HSE06 run on AuK5Cl4 [C2/m, No. 12] finished: calculated bandgap = 3.9 eV
HSE06 run on MoTi2N3 [P4/mmm, No. 123] finished: calculated bandgap = 0.0 eV
HSE06 run on Rh2In3, (0001) film, about 11 Å thick, with Al for the outermost In finished: calculated bandgap = 0.0 eV
r2SCAN+rVV10 run on ZnNi2Co [R-3m, No. 166] finished: calculated bandgap = 0.0 eV
r2SCAN+rVV10 run on CsRb2Cr3Se6 [Cm] finished: calculated bandgap = 1.3 eV
HSE06 run on (100) BaHAt surface [P4/nmm, No. 129], 7.1 Å thin film finished: calculated bandgap = 3.7 eV
HSE06 run on (10-10) CuRh3Ti2 surface [P-3m1, No. 164], 11.1 Å thin film finished: calculated bandgap = 0.0 eV
LDA run on (110) chalcopyrite BeGeAs2 surface, 3.8 Å thin film finished: calculated bandgap = 1.0 eV
optPBE-vdW run on Ta4Nb2MoWCo4 [Amm2] finished: calculated bandgap = 0.0 eV
r2SCAN+D4 run on (010) La6SbBi5 surface [C2/m, No. 12], 6.9 Å thin film finished: calculated bandgap = 0.0 eV
HSE06 run on (10-10) PdCrP surface [P-62m, No. 189], 21.9 Å thin film finished: calculated bandgap = 0.0 eV
HSE06 run on (010) ordered Hg0.4Zn0.6Te surface [Cm, No. 8], 8.8 Å thin film finished: calculated bandgap = 2.0 eV
HSE06 run on full-Heusler SnRu2Mn (remark: not the ground state) finished: calculated bandgap = 0.0 eV
HSE03 run on (101) Zn2Ni4La surface [I4/mmm, No. 139], 11.7 Å thin film finished: calculated bandgap = 0.0 eV
HSE06 run on GaVO3 [Cmcm, No. 63] (remark: not the ground state) finished: calculated bandgap = 3.0 eV
r2SCAN run on Zr6MnSn2 [P-62m] finished: calculated bandgap = 0.0 eV